Calculated properties

wurtzite zinc(II) oxide, (Hᵢ + V_O) complex, net magnetization 0 μB (q = +3), 1 μB (q = +2), metastable geometry for q = +2; DD-r2SCAN (remark: one charge is never the lowest (negative U); the pair isn't bound at some charges; from an extrapolated curve; such barriers missed their lab check, and real ones can be far lower); classical activation energy for electron capture at charge +3, from the CC diagram: 0.00 eV; Marcus electron-capture barrier, q = +3: 0.00 eV; Marcus barrier for hole capture in charge state +2: 0.32 eV
single-silanol-terminated (101) surface of α-cristobalite SiO₂ with a hydroxyl density of 4.9 nm⁻², etch step (*O)2(*S)SiF + HCl(g) → (*O)2SiClF + *SH (HCl breaking the Si-S back bond; S in place of one of the site's O neighbours), in-plane cell area of 1.63 nm²; r2SCAN+rVV10 (remark: charges from the smooth valence density); q_Bader(TS) summed over the atoms from the gas: -0.54 e; Σq_Bader (gas-derived atoms, products adsorbed): -0.76 e
single gas-phase pair of neutral Mg and Ba atoms, Φ = V/VC, with VC the bare-nucleus Coulomb repulsion, lowest electronic state found; scalar-relativistic r2SCAN (remark: not checked against measurements); screening function χ at an internuclear separation of 0.5 Å: 0.0641; screening function χ at an internuclear separation of 0.6 Å: 0.0458; screening function χ at an internuclear separation of 0.7 Å: 0.0327; screening function χ at an internuclear separation of 0.8 Å: 0.0233; screening function χ at an internuclear separation of 0.9 Å: 0.0170; screening function χ at an internuclear separation of 1 Å: 0.0129
the gas-phase oxidative addition RhCl3 + SiH4 → RhH(SiH3)Cl3; PW6B95-D3(BJ)//ωB97X-D3(BJ) (remark: the same calculation in ωB97M-V missed its lab check on activation energies; a ground state's spin is unsure); 298 K enthalpy of the transition structure for elementary step 1 of 2 on the singlet PES relative to infinitely separated reactants: -49.4 kJ/mol
α-As2Te3 (C2/m), Sn on Te's site, on the 4i site with 3 As neighbours at a mean 2.80 Å; r2SCAN+rVV10 with HSE06 band edges (remark: a further charge may be stable; this method missed its lab check); most positive stable charge: 0.00 e
N on O's site in amorphous In-Zn oxide (In:Zn = 1:1), at an O site originally bonded to In at 2.08 Å, In at 2.12 Å, In at 2.15 Å, Fermi level at the conduction band minimum, against ½N2 and ½O2; DD-PBE0 (remark: a learned potential made the glass; not checked against measurements, and a related check on crystals missed; one site in one model; may include the glass's own relaxation); defect formation energy E^f[X^q] for q = -1: 3.84 eV
monoclinic HfO2(010) between TiN(001) electrodes with 3.7 more O per nm², C on N's site (in the electrode's outer plane; nearest its centre are C at 0.0 Å, Ti at 2.1 Å and Ti at 2.1 Å) in a stack; PBEsol on r2SCAN geometries (remark: atoms' shifts narrowly missed their lab check; one small model of the interface); initial-state Ti 2p binding-energy shift caused by the defect (mean over 2 atoms 2.1 Å from the defect's centre, the 3rd highest in value of 3 sorts there): -0.29 eV; initial-state Ti 2p binding-energy shift caused by the defect (mean over 2 atoms 2.1 Å from the defect's centre, the 2nd highest in value of 3 sorts there): -0.22 eV; initial-state Ti 2p BE shift due to the defect for the atom with the highest of 3 distinct values 2.1 Å from its center: -0.08 eV; mean initial-state O 1s core-electron binding energy shift (ΔCEBE) induced by the defect on 2 atoms lying 2.9 Å from its centre: -0.03 eV; mean initial-state N 1s core-electron binding energy shift (ΔCEBE) induced by the defect on 3 atoms lying 2.9 Å from its centre: -0.03 eV; mean initial-state N 1s core-electron binding energy shift (ΔCEBE) induced by the defect on 4 atoms lying 3.0 Å from its centre: -0.04 eV
ordered Zr₀.₅Ti₀.₅Te₂ (P2/m), r²SCAN geometry, b < c < a setting; PBEsol + Boltzmann transport with a constant relaxation time (remark: the same calculation in r2SCAN missed its lab check on Hall coefficients for a constant mean free path; without dispersion, so weakly bound layers or chains may lie too far apart; so anisotropic that a polycrystal's value can lie far from the mean); direction-averaged ordinary low-field Hall coefficient RH at 295 K (negative for electrons): 6.20 ×10⁻¹⁰ m³/C
amorphous In-Ga oxide (In:Ga = 2:1), O atom (bonded to 3 In; 2.85 Å from the defect) at an O vacancy (charge 0; the missing O was bonded to 1 In and 2 Ga; nearest metals Ga at 2.0 Å, In at 2.1 Å, Ga at 2.3 Å, In at 2.4 Å and In at 3.2 Å); DFT (r2SCAN) (remark: such values missed their lab check; a learned potential made the glass); ¹⁷O quadrupolar coupling constant C_Q: -2.19 MHz; quadrupole asymmetry parameter η: 0.82
gaseous SrCl, name: strontium monochloride; ωB97X-D3(BJ); stockholder (Hirshfeld) charge on Sr: 0.47 e; stockholder (Hirshfeld) charge on Cl: -0.47 e; Hirshfeld spin population ρ_spin(Sr): 0.98; Hirshfeld spin population ρ_spin(Cl): 0.02
dipolar dissociation (DD) channel e⁻ + RuCl₂(NH₂) → Cl⁻ + [RuCl(NH₂)]⁺ + e⁻ (gas phase); B2GP-PLYP-D3(BJ)//ωB97X-D3(BJ) (remark: not checked against measurements); 0 K thermochemical threshold energy: 8.21 eV
gaseous AlMeI2, name: diiodo(methyl)aluminium; ωB97X-D3(BJ); stockholder (Hirshfeld) charge on Al: 0.44 e; charge on the methyl ligand from Hirshfeld population analysis: -0.15 e; charge on each iodine atom by Hirshfeld partitioning: -0.15 e
IGZO (P2/m), (Oᵢ + Sn_Ga) complex, Ga and Zn ordered in rows, charge -1, Cs symmetry, local vibrational mode: the highest of 2 found about its light atoms, mainly a stretch of Sn-O; DFT (r2SCAN) (remark: further local modes may be missing); mode kinetic energy fraction on the defect O: 0.47; modal KE fraction (nearby O, maximum of 3 values): 0.19; modal KE fraction (nearby O, 2nd highest value of 3): 0.14; mode kinetic energy fraction on the 3rd-largest contributor of 3 nearby O atoms: 0.12; kinetic energy distribution (KED) fraction for one tin atom 1.93 Å from the defect's oxygen: 0.02
amorphous phase of In-Ga-Zn-O with 4:1:1 cation stoichiometry, In atom (bonded to 6 O; 2.69 Å from the defect) at interstitial H (charge +1; as a hydroxyl; nearest metals In at 2.4 Å, In at 2.6 Å, In at 2.7 Å, Zn at 2.7 Å and In at 3.1 Å); DFT (r2SCAN) (remark: not checked against measurements; a learned potential made the glass; without the cell's charged background, about 0.2 eV higher per unit of positive charge; with the core hole its sign may differ); In 1s XPS binding energy shift (initial-state approximation) referenced to the mean of all In sites in the defect-free film: -0.11 eV; initial-state contribution to the In 1s binding energy shift, referenced to the same atom with no defect present: 0.27 eV
amorphous HfO₂ film surface with an areal OH density of 6.7/nm², aniline adsorbed, lateral cell area 1.19 nm², under 10 Pa of gas; transition-state theory on ωB97M-V//r2SCAN+rVV10 (remark: not checked against measurements; one patch of a glass that a learned potential made); base-10 logarithm of the equilibrium fractional coverage of the intact adsorbate at 250 °C, without reactions: -0.8
4H-SiC (P63mc) with As on 2.78% of the Si sites (1.3×10²¹ cm⁻³), periodic array of neutral dopants, site beside 4 C (quasi-cubic), at the undoped r2SCAN lattice, site symmetry 3m, no spin-orbit coupling; TASK on r2SCAN geometries (remark: not checked against measurements; another form is close in energy, and other methods may prefer it); no. of mobile electrons per dopant atom: 1